Calculations on Co3Al2 (R-3m) with DFT-PBEsol yield a density of 6.211 g/cm³, a mean distance to the nearest neighbour of 2.416 Å, a lattice constant a of 4.904 Å, a lattice constant c of 17.77 Å and a mean distance from the Al site to its first shell of neighbours of 2.480 Å.
With EAM (force field), we obtain for PdCoFe<sub>2</sub> (P-6m2) a bulk modulus of 157 GPa.
Calculations on CuCoTi<sub>2</sub> (I4/mmm) with DFT-r2SCAN yield a lattice constant a of 3.859 Å, a lattice constant c of 14.76 Å, a density of 6.592 g/cm³ and a mean distance to the nearest neighbour of 2.529 Å.
With vdW-DF-C09, we obtain for WRu8 (I4/mmm) a calculated band gap of 0.00 eV.
With DFT-HSE06, we obtain for Cu<sub>7</sub>Pt<sub>2</sub> (Immm) a volume of 12.8 Å³ per atom.
Calculations on MnFe6Ge6 (P6/mmm) with SevenNet-l3i5 (machine-learned potential) yield an elastic constant C44 of 34.29 GPa, a Poisson's ratio (Hill average) of 0.330, a longitudinal speed of sound in a polycrystal of 5.063 km/s, a transverse speed of sound in a polycrystal of 2.553 km/s and an elastic Debye temperature of 357.7 K.
Calculations on C15 Al<sub>2</sub>Pu with DFT-r2SCAN (remark: not the ground state; doubtful) yield a bulk modulus of 78 GPa.
Calculations on Hf<sub>2</sub>LaKO<sub>6</sub> (P4/mmm) with DFT-PBEsol yield an electron effective mass of 0.56 electron masses.